{"formula": "Rb2HfBr4I2", "sg": "C2/m", "case": "+2.4% [010] uniaxial strain, lateral dimensions fixed", "xc": "LDA", "calculated smallest valence-to-conduction band gap at the same k-point [eV]": 2.681}
{"formula": "BeHg3S4", "sg": "I-42m", "xc": "PBEsol", "V/N [Å^3/atom]": 22.0}
{"formula": "ScAuCu", "sg": "P4/mmm", "xc": "PET-MAD-S 1.6 (machine-learned potential)", "V/N [Å^3/atom]": 16.8}
{"formula": "AuInSb2", "sg": "P4/mmm", "xc": "N12", "ΔHf [eV per atom]": 0.05}
{"formula": "Ga4N3P", "sg": "Cm", "xc": "r2SCAN", "Debye temperature from elastic constants [K]": 550.0}
{"formula": "Sc2NiZn", "sg": "Fm-3m", "xc": "PET-OMat-S (machine-learned potential)", "bulk modulus K [GPa]": 86}
{"formula": "Li3NbO4", "sg": "I4/mmm", "case": "biaxially strained by +1.5% in the (110) plane, cell otherwise fixed", "xc": "PBEsol", "ΔE vs. the undeformed cell [meV per atom]": 3.260, "mean in-plane stress σ∥ (positive = tensile) [GPa]": 3.805}
{"formula": "RbLi2YCl6", "sg": "R-3", "xc": "PET-OMAD-S (machine-learned potential)", "Voigt–Reuss–Hill shear modulus [GPa]": 7.97, "E_VRH [GPa]": 20.44, "C11 [GPa]": 33.43, "C12 [GPa]": 11.07, "C13 [GPa]": 7.63, "C33 [GPa]": 23.95}